Al2V4CN in #164 by r2SCAN meta-GGA -> density 5.02 g/cm³, energy above competing phases 24 meV/atom, states at Fermi level 0.56 per eV per atom
CuTl2AsO4 in #4 by r2SCAN+U -> density 7.37 g/cm³, energy above competing phases 22 meV/atom
SnPd2Ba in #194 by r2SCAN+rVV10 -> density 7.63 g/cm³, energy above competing phases 25 meV/atom, cohesive energy 4.37 eV/atom, states at Fermi level 0.57 per eV per atom
Cu3Ni(OH)6Cl2 in R-3m by r2SCAN+U+rVV10 -> density 3.80 g/cm³, energy above competing phases -19 meV/atom
RbBS2 in R-3c by r2SCAN+rVV10 -> density 2.51 g/cm³, energy above competing phases -39 meV/atom, cohesive energy 4.34 eV/atom
PdCdTeO6 in #163 by r2SCAN+rVV10 -> density 6.66 g/cm³, energy above competing phases -47 meV/atom, cohesive energy 3.87 eV/atom
chalcopyrite SnBeAs2 by r2SCAN+rVV10 -> density 5.24 g/cm³, energy above competing phases -77 meV/atom, cohesive energy 3.62 eV/atom
alpha2-AlTi3 by r2SCAN meta-GGA -> density 4.28 g/cm³, energy above competing phases -41 meV/atom, cohesive energy 4.71 eV/atom, states at Fermi level 0.53 per eV per atom [measured: density 4.2 g/cm³]